Crystal  Symmetry  Functional  Specific surface energy [J m-2]
TiNb5 (100) surface  Cmmm, #65  DFT-r2SCAN  2.16